Simulation summary

When ordered Mg$_{0.75}$Cd$_{0.25}$O (space group No. 139) is calculated with r2SCAN meta-GGA, the rigidity modulus is 98 GPa and the Young modulus is 244 GPa. We ran r2SCAN meta-GGA on GeSc (space group No. 63) and found that its rigidity modulus is 31 GPa and its Young modulus is 83 GPa. We ran r2SCAN meta-GGA on MgO$_{4}$SiZn (space group No. 74) and found that its rigidity modulus is 106 GPa and its Young modulus is 270 GPa. We ran r2SCAN+rVV10 on KZr6AlSi9Te2 (space group P-4m2) and found that its rigidity modulus is 64 GPa and its Young modulus is 157 GPa. When Ca3LaAsTe2Se (space group #160) is calculated with r2SCAN+rVV10, the rigidity modulus is 32 GPa and the Young modulus is 79 GPa. We ran r2SCAN+D4 on Cl$_{12}$HfMo$_{6}$S$_{14}$ (space group No. 12) and found that its rigidity modulus is 10 GPa and its Young modulus is 27 GPa. When CsGaTa$_{13}$Te$_{4}$ (space group No. 47) is calculated with r2SCAN meta-GGA, the rigidity modulus is 33 GPa and the Young modulus is 84 GPa. We ran r2SCAN+rVV10 on Cu11Mg2BeInSn5Te20 (space group I-4) and found that its rigidity modulus is 22 GPa and its Young modulus is 57 GPa. We ran r2SCAN meta-GGA on ordered Rb$_{0.25}$Li$_{0.75}$O (space group No. 12) and found that its rigidity modulus is 17 GPa and its Young modulus is 42 GPa. We ran r2SCAN+rVV10 on AsMo$_{3}$Te$_{3}$ (space group No. 176) and found that its rigidity modulus is 48 GPa and its Young modulus is 119 GPa. When LaNi2Ir3 (space group P6/mmm) is calculated with DFT (PBEsol), the rigidity modulus is 95 GPa and the Young modulus is 250 GPa. We ran r2SCAN meta-GGA on Al$_{22}$GaGdGe$_{6}$O$_{48}$ (space group No. 1) and found that its rigidity modulus is 101 GPa and its Young modulus is 258 GPa.